Simulation summary

r2SCAN+rVV10 predicts that SF6 on the (101) surface of α-cristobalite SiO2 carrying 4.9 Si–CH3 groups per nm² (coverage 0.61 per nm², intact) has a net QTAIM charge of the adsorbate of -0.02 e and a VL shift upon adsorption of 0.01 eV.
r2SCAN+rVV10 predicts that hexafluoroacetylacetone (enol) adsorbed on Si(111), with one H on each top Si atom (coverage 0.87 per nm², intact) (remark: at best metastable, as a reacted form is lower in r2SCAN+rVV10) has a net QTAIM charge of the adsorbate of -0.05 e and a VL shift upon adsorption of 0.04 eV.
rev-vdW-DF2 predicts that SiHCl adsorbed on Ru(0001) (remark: some starts fell apart, so it may be short-lived) has a net atoms-in-molecules (AIM) charge of the adsorbate of 0.24 e, a ΔΦ upon adsorption (1 adsorbate per 1.02 nm²) of 0.02 eV and a highest-frequency harmonic mode of the adsorbate of 1745 1/cm.
rev-vdW-DF2 predicts that CH3C(CH)OH on Mo(110) has a net atoms-in-molecules (AIM) charge of the adsorbate of -0.98 e, a ΔΦ upon adsorption (1 adsorbate per 1.12 nm²) of -0.47 eV and a highest-frequency harmonic mode of the adsorbate of 3450 1/cm.
rev-vdW-DF2 gives adsorbed F atom on AlF-precovered Rh(111), AlF precoverage 9.9 × 10¹⁴ cm⁻² (1.01 nm² cell) (remark: the layer rearranges into a higher form than its reference, and a lower one may exist) a net atoms-in-molecules (AIM) charge of the adsorbate of -0.66 e, a work function shift upon adsorption of 0.25 eV and a highest-frequency harmonic mode of the adsorbate of 393 1/cm.
rev-vdW-DF2 predicts that CCHCHCHC(C)O on Ir(211) has a net atoms-in-molecules (AIM) charge of the adsorbate of -0.82 e, a ΔΦ upon adsorption (1 adsorbate per 1.09 nm²) of -0.18 eV and a highest-frequency harmonic mode of the adsorbate of 3027 1/cm.